DFT results

Q: What does DFT-r2SCAN give for a Te_Se center (site 1 of 3) in Pt2SSe3 (P3m1) (sublattice concentration 1/12) (remark: doubtful: it includes the strain energy of another functional's geometry)?
A: The substitution energy is 0.22 eV.

Task: estimate the BLYP result for the (0001) surface of geikielite (MgTiO3) (R-3) (9.2 Å film).
Answer: calculated band gap 3.62 eV
In the lab, bulk MgTiO3 (R-3) shows a band gap of 3.7 eV (298 K).

Task: estimate the DFT-r2SCAN result for the (010) surface plane of NbVO5 (Cm) (7.4 Å thin film).
Answer: surface energy 0.52 J/m2

Task: estimate the DFT (LDA) result for a two-dimensional structure of GaTeCl (Pnnm) (3-layer-thick film).
Answer: hole mass (harmonic mean over directions) 0.321 m_e

Task: estimate the DFT-PBEsol result for the (100) surface plane of InGa4As5 (I-4) (4.6 Å thin film).
Answer: electron affinity 4.26 eV

Task: estimate the DFT-PBE result for Ba2LaSbO6 (R-3).
Answer: lattice constant a 6.185 Å and lattice constant c 14.95 Å

Q: What does DFT-r2SCAN give for a neutral V_S center (site 3 of 3) in Sn3PtS7Se (R3m) (24-atom supercell)?
A: The mean outward shift of the defect site's first shell of neighbours is 0.063 Å and the largest shift of a host atom is 0.611 Å.

Task: estimate the DFT-PBE result for the (11-20) surface of MgNiO2 (R-3m) (7.5 Å film).
Answer: net moment 0.42 μB/atom

Q: What does BLYP give for Hf2InC MAX phase?
A: The density of states within about 0.4 eV of the Fermi level is 0.287 states/eV per atom.

Q: What does DFT-PBE give for HfTi2N3 (P-3m1)?
A: The elastic constant C33 is 459.2 GPa, the elastic constant C44 is 191.0 GPa, the Poisson's ratio (Hill average) is 0.232, the longitudinal speed of sound in a polycrystal is 7.606 km/s, the transverse speed of sound in a polycrystal is 4.495 km/s and the elastic Debye temperature is 680.5 K.

Task: estimate the r2SCAN+D3(BJ)-ATM result for O substituting for N (site 2 of 2) in Ta5NbN3 (Cm) (1 in 9).
Answer: density of states within about 0.4 eV of the Fermi level 0.378 states/eV per atom

Q: What does DFT-PBE give for LiCuS (P63/mmc)?
A: The volume is 15.2 Å³/atom.

Task: estimate the GFN1-xTB (tight binding) result for zinc-blende AlP.
Answer: volume 21.5 Å³/atom

Task: estimate the DFT-PBE result for an As_S center (site 1 of 4) in NaLiMn2S4 (Pmm2) (6.25% As doping) (remark: not the ground state; doubtful).
Answer: density of states within about 0.4 eV of the Fermi level 0.332 states/eV per atom and spin polarisation near the Fermi level 33.82 %

Q: What does rSCAN give for O substituting for N (next to 3 In and 3 Sc) in InScAlN3 (P3m1) (16.7% O) (remark: doubtful)?
A: The net spin moment of the cell is 0.330 μB and the largest spin moment on one atom is 0.065 μB.

Q: What does DFT-HSE06 give for a two-dimensional structure of InSe?
A: The ionization energy is 6.05 eV.

Q: What does DFT-PBEsol give for Se substituting for Te in CdHgTe2 (P-4m2) (1 in 16)?
A: The substitution energy is -0.18 eV.

Q: What does AM05 give for Au2ZnCd (P2/m)?
A: The calculated band gap is 0.00 eV.

Q: What does DFT (LDA) give for the (110) surface plane of HfZrN2 (P4/mmm) (6.8 Å thin film)?
A: The work function is 2.44 eV.

Q: What does PET-OMat-S (machine-learned potential) give for Mg3Hg3Se5S (Cm)?
A: The bulk modulus is 44 GPa.

Q: What does DFT-PBE give for Ag2CuSn (Pmmn)?
A: The lowest optical phonon at the zone centre (negative if imaginary) is 49.67 cm⁻¹.

Task: estimate the DFT-PBEsol result for the (110) surface plane of BeFeNiSi (F-43m) (7.6 Å thin film) (remark: doubtful).
Answer: work function 5.13 eV

Q: What does MACE-MPA-0 (machine-learned potential) give for a neutral V_Ge center in a sheet of GeSb2Se2Te2 (vs. pure elements, 28 atoms/cell) (remark: doubtful: it includes the strain energy of another functional's geometry)?
A: The defect formation energy is 0.70 eV.

Q: What does PBE+D2 give for a N_O center (next to 1 Al) in AlYO3 (P3m1) (16.7% N doping)?
A: The calculated widest gap near the Fermi level is 1.466 eV and the calculated gap between filled and empty levels is 0.000 eV.